Formula, Space group, Theory, Net magnetic moment [μB/atom]
barium palladium selenide BaPdSe₂, "Cmcm, no. 63", r2SCANh, 0.00